DFT results

Formula; Symmetry; Case; Functional; Result; observed
KMnO2; P21/m; -; r2SCAN+rVV10; "volumetric mass density 3.92 g/cm³; cohesive energy Ec 4.55 eV/atom"; -
schafarzikite-type NiSb2O4; -; -; r2SCAN+U; "volumetric mass density 5.75 g/cm³; signed distance to the hull of all other phases (positive above) -28 meV per atom"; -
CaMgAl4; P63mc; -; r²SCAN; "volumetric mass density 2.40 g/cm³; cohesive energy Ec 3.20 eV/atom; N(EF) 0.43 per eV per atom"; -
Ga2SiSe4; I222; -; r²SCAN; "volumetric mass density 4.27 g/cm³; signed distance to the hull of all other phases (positive above) 121 meV per atom; cohesive energy Ec 3.42 eV/atom"; -
Mn4Co2ZnGa; C2; -; r²SCAN; "volumetric mass density 7.56 g/cm³; cohesive energy Ec 3.44 eV/atom; N(EF) 0.51 per eV per atom"; -
MoReB; Ima2; -; r²SCAN; "volumetric mass density 13.76 g/cm³; cohesive energy Ec 6.76 eV/atom; N(EF) 0.51 per eV per atom"; -
orthorhombic NiGe; Pnma; -; r²SCAN; "volumetric mass density 8.21 g/cm³; signed distance to the hull of all other phases (positive above) -38 meV per atom; cohesive energy Ec 4.53 eV/atom; N(EF) 0.28 per eV per atom"; -
Bi2CuBr3; C2/m; -; vdW-DF-cx; "volumetric mass density 6.58 g/cm³; signed distance to the hull of all other phases (positive above) 136 meV per atom"; -
Mg2InCr3S8; R-3m; -; r²SCAN; "volumetric mass density 3.46 g/cm³; signed distance to the hull of all other phases (positive above) 18 meV per atom; cohesive energy Ec 4.03 eV/atom"; -
hexagonal GdPdAl; -; -; r²SCAN; "volumetric mass density 7.97 g/cm³; signed distance to the hull of all other phases (positive above) 8 meV per atom; cohesive energy Ec 4.76 eV/atom; N(EF) 0.55 per eV per atom"; -
MnPbAs; P4/nmm; -; r²SCAN; "volumetric mass density 8.01 g/cm³; cohesive energy Ec 3.16 eV/atom; N(EF) 0.318 per eV per atom"; -
alpha-CuGaO2; -; non-spin-polarized; r²SCAN; "volumetric mass density 6.30 g/cm³; cohesive energy Ec 4.61 eV/atom"; CuGaO2 (R-3m): density 6.034 g/cm³ (X-ray)